thermal ALD of Cu on Cu(111) from [Cu(Me-amd)]2, then CH3CH2OH, doses: 10 Pa for 2 s then 100 Pa for 10 s, with 5 s purges, Me-amd: N,N'-dimethylacetamidinate
functional: a mean-field microkinetic model on r2SCAN+rVV10//rev-vdW-DF2 (worse than guessing on published processes)
remark: this model missed its lab check; the precursor already loosens a ligand as it lands; the model has no sink for the precursor's carbon, so any that stays limits growth; unlimited, CVD-like growth from an endless supply of gas, with solid C favoured
net growth per cycle of copper at a deposition temperature of 300 °C: 34000 atoms/nm²
net growth per cycle of copper at a deposition temperature of 400 °C: 240000 atoms/nm²